Formula, System, Method, Remark, ⁷¹Ga quadrupole coupling constant (C_Q) [MHz], Quadrupolar asymmetry parameter ηQ
melt-quenched amorphous InGaZnO4 (quench rate 270 K/ps), "Ga atom (with a share of the trapped electrons; neighbours O at 1.84, 1.91 and 1.95 Å; nearest metal Ga at 2.46 Å; 3.04 Å from the defect) at interstitial H (charge -1; as a hydroxyl; nearest metals Zn at 2.6 Å, In at 2.6 Å, In at 2.7 Å, Ga at 3.0 Å and In at 3.4 Å)", HSE06 on r2SCAN geometries, "such values missed their lab check; a learned potential made the glass; metals trap two of the electrons, and in HSE06 such forms are almost never as stable as charge +1", -31.4, 0.29